- aqueous-phase [CeF3(OH)(H2O)2]−, roughly octahedral, doublet: ωB97M-V/SMD//B3LYP-D4 with no outer waters intrinsic atomic orbital charge on Ce 1.43 e, mean intrinsic atomic orbital charge per F ligand -0.62 e, mean intrinsic atomic orbital charge per water ligand 0.00 e, intrinsic atomic orbital charge on the hydroxide ligand -0.56 e, intrinsic atomic orbital charge on the most positive H 0.408 e, spin population on Ce 1.01